Calculated properties

1. a-In-Ga-O (cation ratio In:Ga = 2:1), O atom (bonded to 3 In and 1 Ga at 2.12 to 2.34 Å), quenched structure 3, no defects: HSE06 on r²SCAN geometries (remark: such values missed their lab check; a learned potential made the glass) ¹⁷O quadrupolar coupling constant C_Q -1.36 MHz
2. a-Ga-Zn-O (cation ratio Ga:Zn = 1:1), O atom (bonded to 1 Ga and 3 Zn; 3.07 Å from the defect) at interstitial H (charge +1; as a hydroxyl; nearest metals Ga at 2.4 Å, Zn at 2.6 Å, Zn at 2.6 Å, Ga at 2.6 Å and Zn at 2.7 Å): LAK on r²SCAN geometries (remark: such values missed their lab check; a learned potential made the glass) ¹⁷O quadrupolar coupling constant C_Q 1.97 MHz
3. amorphous In2O3 (a-In2O3), O atom (bonded to 4 In; 2.69 Å from the defect) at an O vacancy holding one H (charge +1; as H on metal; the missing O was bonded to 4 In; nearest metals In at 2.0 Å, In at 2.1 Å, In at 2.2 Å, In at 2.9 Å and In at 3.5 Å): HSE06 on r²SCAN geometries (remark: such values missed their lab check; a learned potential made the glass) ¹⁷O quadrupolar coupling constant C_Q 3.19 MHz
4. amorphous indium gallium zinc oxide with an atomic ratio of In:Ga:Zn = 1:4:1, O atom (bonded to 2 Ga and 1 Zn; 3.71 Å from the defect) at interstitial H (charge +1; as a hydroxyl; nearest metals Ga at 2.4 Å, Ga at 2.4 Å, Ga at 2.8 Å, Zn at 3.0 Å and Ga at 3.1 Å): HSE06 on r²SCAN geometries (remark: such values missed their lab check; a learned potential made the glass) ¹⁷O quadrupolar coupling constant C_Q 5.36 MHz
5. amorphous In-Ga-Zn oxide (In:Ga:Zn = 2:1:3), O atom (bonded to 1 In and 4 Zn; to 4 Zn without the defect; 3.24 Å from the defect) at interstitial H (charge +1; as a hydroxyl; nearest metals Zn at 2.4 Å, Zn at 2.5 Å, In at 2.5 Å, Ga at 2.7 Å and In at 2.7 Å): LAK on r²SCAN geometries (remark: such values missed their lab check; a learned potential made the glass; includes a lasting rearrangement of the glass; the sign means little, as η is near 1) ¹⁷O quadrupolar coupling constant C_Q 2.62 MHz
6. a-Ga-Zn-O (cation ratio Ga:Zn = 5:1), O atom (bonded to 2 Ga and 1 Zn at 1.81 to 2.27 Å), quenched structure 7, no defects: HSE06 on r²SCAN geometries (remark: such values missed their lab check; a learned potential made the glass; the sign means little, as η is near 1) ¹⁷O quadrupolar coupling constant C_Q -4.81 MHz
7. a-Ga-Zn-O (cation ratio Ga:Zn = 1:5), O atom (bonded to 1 Ga and 3 Zn at 1.86 to 2.15 Å), quenched structure 3, no defects: DFT-r2SCAN (remark: such values missed their lab check; a learned potential made the glass) ¹⁷O quadrupolar coupling constant C_Q 3.15 MHz, electric-field-gradient (EFG) asymmetry η 0.51
8. a-In-Ga-O (cation ratio In:Ga = 1:1), O atom (bonded to 2 In and 1 Ga; 3.04 Å from the defect) at two interstitial H from a split H2 (charge 0; as one H on metal and a hydroxyl; the metals nearest to either H are In at 1.8 Å, Ga at 2.3 Å, In at 2.7 Å, In at 2.7 Å and In at 2.8 Å): HSE06 on r²SCAN geometries (remark: such values missed their lab check; a learned potential made the glass) ¹⁷O quadrupolar coupling constant C_Q 5.43 MHz
9. amorphous In-Ga-Zn oxide (In:Ga:Zn = 3:1:1), O atom (bonded to 2 In and 1 Ga; 2.74 Å from the defect) at interstitial H (charge -1; as H on metal; nearest metals In at 1.7 Å, Ga at 2.4 Å, Ga at 2.9 Å, In at 2.9 Å and In at 3.2 Å): DFT-r2SCAN (remark: such values missed their lab check; a learned potential made the glass; usually not the lowest form at this charge) ¹⁷O quadrupolar coupling constant C_Q -3.28 MHz, electric-field-gradient (EFG) asymmetry η 0.84
10. amorphous indium gallium zinc oxide with an atomic ratio of In:Ga:Zn = 1:1:4, O atom (bonded to 1 In, 1 Ga and 1 Zn; to 1 In, 1 Ga and 2 Zn without the defect; 1.60 Å from the defect) at interstitial H (charge -1; as a hydroxyl; nearest metals Zn at 2.3 Å, Zn at 2.7 Å, Zn at 2.7 Å, Ga at 2.8 Å and In at 2.8 Å): HSE06 on r²SCAN geometries (remark: such values missed their lab check; a learned potential made the glass; metals trap two of the electrons, and in HSE06 such forms are almost never as stable as charge +1; includes a lasting rearrangement of the glass) ¹⁷O quadrupolar coupling constant C_Q 3.26 MHz
11. amorphous indium gallium zinc oxide with an atomic ratio of In:Ga:Zn = 10:1:1, O atom (of a hydroxyl; neighbours Ga at 1.86 Å (which has 5 O), In at 2.24 Å (6 O); H at 0.996 Å; 1.0 Å from the defect) at interstitial H (charge +1; as a hydroxyl; nearest metals Ga at 2.4 Å, In at 2.6 Å, In at 2.8 Å, In at 2.9 Å and Zn at 3.2 Å): DFT-r2SCAN (remark: such values missed their lab check; a learned potential made the glass; includes a lasting rearrangement of the glass) ¹⁷O quadrupolar coupling constant C_Q -4.89 MHz, electric-field-gradient (EFG) asymmetry η 0.87
12. amorphous indium gallium zinc oxide with an atomic ratio of In:Ga:Zn = 3:2:1, O atom (bonded to 2 In and 1 Ga; to 3 In and 1 Ga without the defect; 3.83 Å from the defect) at an O vacancy holding one H (charge -1; as H on metal; the missing O was bonded to 2 In and 2 Ga; nearest metals Ga at 1.6 Å, Ga at 1.7 Å, In at 2.5 Å, In at 2.9 Å and In at 3.5 Å): DFT-r2SCAN (remark: such values missed their lab check; a learned potential made the glass; metals trap two of the electrons, and in HSE06 such forms are almost never as stable as charge +1; includes a lasting rearrangement of the glass) ¹⁷O quadrupolar coupling constant C_Q 5.14 MHz, electric-field-gradient (EFG) asymmetry η 0.22
13. amorphous In-Ga oxide (In:Ga = 1:5), O atom (bonded to 1 In and 2 Ga at 1.85 to 2.17 Å), defect-free, quenched sample 5: DFT-r2SCAN (remark: such values missed their lab check; a learned potential made the glass) ¹⁷O quadrupolar coupling constant C_Q 6.22 MHz, electric-field-gradient (EFG) asymmetry η 0.42
14. amorphous Ga2O3 (a-Ga2O3), O atom (bonded to 3 Ga; 3.26 Å from the defect) at an O vacancy (charge 0; the missing O was bonded to 3 Ga; nearest metals Ga at 1.4 Å, Ga at 1.7 Å, Ga at 2.3 Å, Ga at 3.0 Å and Ga at 3.6 Å): HSE06 on r²SCAN geometries (remark: such values missed their lab check; a learned potential made the glass) ¹⁷O quadrupolar coupling constant C_Q 6.36 MHz
15. amorphous indium gallium zinc oxide with an atomic ratio of In:Ga:Zn = 2:1:2, O atom (bonded to 1 Ga and 2 Zn; 2.87 Å from the defect) at two interstitial H from a split H2 (charge 0; as one H on metal and a hydroxyl; the metals nearest to either H are Zn at 1.6 Å, In at 2.7 Å, In at 2.8 Å, Zn at 2.8 Å and In at 3.1 Å): DFT-r2SCAN (remark: such values missed their lab check; a learned potential made the glass) ¹⁷O quadrupolar coupling constant C_Q 4.60 MHz, electric-field-gradient (EFG) asymmetry η 0.35
16. amorphous In-Ga oxide (In:Ga = 1:2), O atom (bonded to 3 Ga at 1.85 to 2.33 Å), defect-free, quenched sample 4: HSE06 on r²SCAN geometries (remark: such values missed their lab check; a learned potential made the glass) ¹⁷O quadrupolar coupling constant C_Q 4.21 MHz